Calculated properties

Within LDA, a neutral As vacancy (site 3 of 8) in GaAl3As4 [Cm] (32-atom cell, from the pure elements) (remark: doubtful: it includes the strain energy of another functional's geometry) is found to have a formation energy of 3.79 eV. The (101) surface of MgTaN2 [I41/amd] (7.7 Å film) was studied in rev-vdW-DF2, where its density of states within about 0.2 eV of the Fermi level equals 0.202 states/eV per atom. A 2D sheet of Hf3TiS5Se3 [Cm] (2L) was studied in rVV10, where its mean electron effective mass equals 0.51 electron masses. Within PBEsol, the MgYAl (10-10) surface [P63/mmc] (8.7 Å thick layer) is found to have a surface energy of 1.52 J/m². A Na atom occupying a Si lattice site in zircon (ZrSiO4) (on 1 of 6 sublattice sites) was studied in SevenNet-0 (machine-learned potential), where its substitution energy equals 10.77 eV. LaScC [Pmmn] was studied in r2SCAN, where its density of states within about 0.4 eV of the Fermi level equals 0.816 states/eV per atom. Zr3TiMo2N6 [C2/m] was studied in MACE-MPA-0 (machine-learned potential) (remark: without LO-TO splitting), where its highest zone-center phonon frequency equals 553 cm⁻¹. Within HSE06, the CsKSiH6 (110) surface [F-43m] (11.4 Å thick layer) is found to have a calculated band gap of 3.17 eV. Within r2SCAN+rVV10, Sr4Mg4GaSiSn2 [Pm] is found to have a formation energy of -0.55 eV per atom. Within HSE06, neutral interstitial Cu in Ag2CuAl2 [R-3m] (35-atom simulation cell, with respect to the elemental phases) (remark: doubtful: it includes the strain energy of another functional's geometry) is found to have a formation energy of 0.61 eV. Within PET-OMat-S (machine-learned potential), ScTaRuFe [F-43m] is found to have a bulk modulus of 182 GPa. As substituting for Te in Ag2TeI4 [I4/m] (1 in 4) was studied in HSE06, where its calculated widest gap near the Fermi level equals 1.698 eV, its calculated gap between filled and empty levels equals 1.698 eV, its net spin moment of the cell equals 1 μB and its largest spin moment on one atom equals 0.424 μB.